Simulation summary

NSc2Y (R-3m)
functional: r²SCAN
interband ε2 (3 eV): 8.6
interband ε2 (5 eV): 6.3

CuScSnTe3 (Cmcm)
functional: r2SCAN+rVV10
volume: 26.2 Å³/atom

BiK2Rb (Fm-3m)
functional: HSE06
calculated least direct gap: 0.83 eV
calculated band gap with spin-orbit coupling: 0.35 eV
calculated least direct gap with spin-orbit coupling: 0.35 eV

K2TlGdI6 (C2)
functional: r2SCAN+rVV10 shifted to the HSE06 gap
refractive index at 589 nm (nearly perpendicular to the bc plane): 1.90
refractive index at 589 nm (at 8° from c): 1.91
refractive index at 589 nm (along b): 1.92

BiMnSe2I (C2/m)
functional: r2SCAN+rVV10
bulk modulus: 39 GPa

La3PdPtRhSn3 (P-6)
functional: r²SCAN
shear modulus: 44.8 GPa
Young's modulus: 116 GPa
Poisson ratio: 0.30
density: 9.18 g/cm³
hydrostatic bulk modulus: 95.8 GPa
universal anisotropy index: 0.09

ordered Mg2In2.5Ga0.5 (P-1)
functional: r²SCAN
calculated band gap: 0.00 eV

RbNaPaS3 (P21/m)
functional: r2SCAN+rVV10
mean Bader basin volume (Rb): 26.8 Å³
mean Bader basin volume (Na): 10.2 Å³
mean Bader basin volume (Pa): 20.8 Å³
mean Bader basin volume (S): 34.4 Å³